DFT results

SnF4(001) facet, reaction Sn(Me2amd)2* + 2 F* → Sn vacancy + SnF2(Me2amd)2(g) (Me2amd = N,N'-dimethylacetamidinate) at a top Sn atom (originally bonded to 6 F), 1.65 nm² cell / ωB97M-V//r2SCAN+rVV10 (remark: not checked against measurements) / desorption energy of the volatile etch product 4.67 eV
F-covered monoclinic ZrO2(-111), 18.0 F atoms/nm², reaction Zr(C2H5)4* → Zr vacancy + Zr(C2H5)4(g) at a top Zr atom (originally bonded to 6 F; already out on the surface, 6.4 Å from its lattice site), in a rebuilt form of the surface, 1.33 nm² cell / ωB97M-V//r2SCAN+rVV10 (remark: not checked against measurements; includes a rearrangement of the surface; the surface has many rebuilt forms, and lower ones may exist; the surface is metastable, as it has a lower form) / desorption energy of the volatile etch product 2.09 eV
fluorinated rutile SnO2(110) (9.3 F/nm²), reaction Sn(OCH3)3* + F* → Sn vacancy + SnF(OCH3)3(g) at a top Sn atom (originally bonded to 5 O and 1 F), 1.29 nm² cell / HSE06-D3(BJ)//r2SCAN+rVV10 (remark: not checked against measurements; a state may be metastable; sensitive to the slab's thickness; the last uptake includes an O atom's return to its site) / desorption energy of the volatile etch product 3.31 eV
HfF4(-111) facet, reaction HfH* + 3 F* → Hf vacancy + HfHF3(g) at a top Hf atom (originally bonded to 6 F), 1.78 nm² cell / ωB97M-V//r2SCAN+rVV10 (remark: not checked against measurements) / desorption energy of the volatile etch product 2.92 eV
GaF3(01-12) (5-fold-coordinated site), reaction GaBr3* → Ga vacancy + GaBr3(g) at a top Ga atom (originally bonded to 5 F), 2.01 nm² cell / RPBE//r2SCAN+rVV10 (remark: not checked against measurements; a state may be metastable) / desorption energy of the volatile etch product 0.29 eV
HfF4(100) with one added HfF4 unit, reaction Hf(Me2amd)3* + F* → HfF(Me2amd)3(g) (Me2amd = N,N'-dimethylacetamidinate) at the added Hf atom (originally bonded to 6 F), 1.52 nm² cell / rev-vdW-DF2//r2SCAN+rVV10 (remark: not checked against measurements; a state may be metastable) / desorption energy of the volatile etch product 2.87 eV
ScF3(100) (5-fold-coordinated site), reaction Sc(NMe2)3* → Sc vacancy + Sc(NMe2)3(g) at a top Sc atom (originally bonded to 5 F), 1.62 nm² cell / HSE06-D3(BJ)//r2SCAN+rVV10 (remark: not checked against measurements; a state may be metastable; includes a rearrangement of the surface; the vacancy's form may be peculiar to r2SCAN+rVV10) / desorption energy of the volatile etch product 5.37 eV
α-AlF3(01-12) with one added AlF3 unit, reaction Al(acnac)3* → Al(acnac)3(g) (acnac = 4-iminopent-2-en-2-olate) at the added Al atom (originally bonded to 5 F), 1.92 nm² cell / RPBE//r2SCAN+rVV10 (remark: not checked against measurements; a state may be metastable; crowded by its periodic images) / desorption energy of the volatile etch product 0.66 eV
CuCl(110) facet, reaction Cu* + Cl* → Cu vacancy + CuCl(g) at a top Cu atom (originally bonded to 3 Cl), 1.60 nm² cell / ωB97M-V//r2SCAN+rVV10 (remark: not checked against measurements; the whole slab distorted, so it may not be the real surface) / desorption energy of the volatile etch product 2.75 eV
β-ZrF4(100) bearing one additional ZrF4 unit, reaction Zr(NH2)* + 3 F* → ZrF3(NH2)(g) at the added Zr atom (originally bonded to 6 F), 1.54 nm² cell / rev-vdW-DF2//r2SCAN+rVV10 (remark: not checked against measurements) / desorption energy of the volatile etch product 1.85 eV
SrF2(111) facet, reaction Sr(OiPr)2* → Sr vacancy + Sr(OiPr)2(g) at a top Sr atom (originally bonded to 7 F), 1.29 nm² cell / r2SCAN+rVV10 (remark: not checked against measurements) / desorption energy of the volatile etch product 6.78 eV
(100)-oriented CoO with a clean surface, reaction CoCl2(CO)* + 2 H* (on O) → Co vacancy holding 2 H + CoCl2(CO)(g) at a top Co atom (originally bonded to 5 O), 1.42 nm² cell / RPBE//r2SCAN+rVV10 (remark: not checked against measurements; a state may be metastable; a structure isn't fully relaxed; another spin state is close in energy; its electronic state is in doubt) / desorption energy of the volatile etch product 1.76 eV
clean β-Ga2O3(010), reaction GaCl3(DME)* + 3 H* (on O) → Ga vacancy holding 3 H + GaCl3(DME)(g) (DME = 1,2-dimethoxyethane) at a top Ga atom (originally bonded to 3 O), 1.37 nm² cell / rev-vdW-DF2//r2SCAN+rVV10 (remark: not checked against measurements; a state may be metastable; the surface is metastable, as it has a lower form) / desorption energy of the volatile etch product 3.06 eV
fluorinated α-Al2O3(0001), θ(F) = 10.2 nm⁻², reaction Al(SCH3)2* + F* → Al vacancy + AlF(SCH3)2(g) at a top Al atom (originally bonded to 3 F and 3 O), in a rebuilt form of the surface, 1.37 nm² cell / RPBE//r2SCAN+rVV10 (remark: not checked against measurements; the surface has many rebuilt forms, and lower ones may exist) / desorption energy of the volatile etch product 3.12 eV
ZnF2(110) with one added ZnF2 unit, reaction Zn(PMe3)* + 2 F* → ZnF2(PMe3)(g) at the added Zn atom (originally bonded to 5 F), 1.65 nm² cell / RPBE//r2SCAN+rVV10 (remark: not checked against measurements; a state may be metastable) / desorption energy of the volatile etch product 1.40 eV
amorphous form of HfOF2, reaction Hf(HCOO)4* → Hf vacancy + Hf(HCOO)4(g) at a top Hf atom (originally bonded to 6 F), 1.39 nm² cell / r2SCAN+rVV10 (remark: not checked against measurements; one site of one small amorphous model) / desorption energy of the volatile etch product 4.42 eV